DFT results

Q: What does ωB97M-V/SMD//B3LYP-D4 give for the initial transition state for cleaving the Si-Si bond of Si(SiH3)F2-SiH3 (cluster model of Si) with aqueous HF2⁻ (6 further explicit waters, etchant at 1 mol/L, associative path; at this point: Si-F forms)?
A: The Si-Si Wiberg bond order (bond to the leaving group) is 0.94, the intrinsic atomic orbital charge on the central Si is 1.16 e, the intrinsic atomic orbital charge on the leaving Si is 0.35 e and the Si-F Wiberg bond order (forming bond) is 0.17.